Task: estimate the r²SCAN result for Si: silicon with 4 H added, structure 8cc986.
Answer: total energy change from the initial state -0.20 eV

Task: estimate the r²SCAN result for SiC: 4H-SiC with 1 B, 2 C and 1 O added, and 1 Si removed, in charge state −1, structure 29fdfd.
Answer: total energy change from the initial state -2.22 eV

Task: estimate the PBEsol result for HfO2: monoclinic HfO2 with 1 O and 2 Ta added, and 2 Hf removed, in charge state +1, structure 8ec7c3.
Answer: total energy change from the initial state -1.98 eV

Task: estimate the r²SCAN result for Ru: the Ru(0001) surface with 3 N and 3 H added, and 1 Ru removed, structure 9bd6d5.
Answer: total energy change from the initial state -1.54 eV

Q: What does PBEsol give for MoTe2: monolayer MoTe2 with 1 N, 1 O and 1 H added, and 1 Mo removed, structure 8be3e7?
A: The total energy change from the initial state is 0.12 eV.

Q: What does r²SCAN give for SiO2: α-quartz with 1 N and 2 Si added, and 1 O removed, in charge state −1, structure 1e2bec?
A: The total energy change from the initial state is -1.88 eV.

Q: What does PBEsol give for Ge: germanium with 1 B and 1 N added, and 3 Ge removed, in charge state −1, structure 4b4f67?
A: The total energy change from the initial state is -0.14 eV.

Q: What does PBEsol give for Cu: the Cu(111) surface with 2 Cu and 1 Si added, structure ba6e41?
A: The total energy change from the initial state is -0.21 eV.

Task: estimate the r²SCAN result for WS2: monolayer WS2 with 1 Au, 1 P and 1 W added, and 2 S removed, structure ec9161.
Answer: total energy change from the initial state -0.83 eV

Q: What does r²SCAN give for MoS2: monolayer MoS2 with 3 H added and 1 S removed, structure 313d01?
A: The total energy change from the initial state is -0.38 eV.

Q: What does PBEsol give for GaAs: GaAs with 1 As, 1 Zn and 1 H added, and 2 Ga removed, in charge state −2, structure 7b99cc?
A: The total energy change from the initial state is -2.61 eV.

Q: What does PBEsol give for In2O3: In2O3 with 1 N, 2 O and 1 H added, structure b9160c?
A: The total energy change from the initial state is -0.61 eV.

Task: estimate the PBEsol result for InP: the InP(110) surface with 2 O and 1 S added, structure 0086aa.
Answer: total energy change from the initial state -3.78 eV

Task: estimate the r²SCAN result for BN: monolayer hexagonal BN with 3 Si added, structure 2e857d.
Answer: total energy change from the initial state -7.73 eV

Task: estimate the PBEsol result for GaN: the GaN(10−10) surface with 1 O and 3 H added, structure 155bc4.
Answer: total energy change from the initial state 0.06 eV

Task: estimate the PBEsol result for TiN: the TiN(001) surface with 1 O, 1 Si, 2 Ti and 2 H added, and 1 N removed, structure 1ecb59.
Answer: total energy change from the initial state -1.67 eV

Q: What does r²SCAN give for InSe: monolayer InSe with 2 O added and 1 Se removed, structure 8eee46?
A: The total energy change from the initial state is -0.91 eV.

Q: What does PBEsol give for ZrO2: monoclinic ZrO2 with 2 H added, structure af5433?
A: The total energy change from the initial state is -1.51 eV.

Q: What does PBEsol give for CdTe: CdTe with 1 In and 1 P added, and 1 Cd and 2 Te removed, in charge state −2, structure 083f0c?
A: The total energy change from the initial state is 0.00 eV.

Task: estimate the PBEsol result for C: diamond with 4 H added, in charge state −1, structure 2798c7.
Answer: total energy change from the initial state -6.03 eV

Task: estimate the PBEsol result for MgO: MgO with 2 B and 1 N added, and 1 Mg and 1 O removed, in charge state +1, structure 141d32.
Answer: total energy change from the initial state -5.52 eV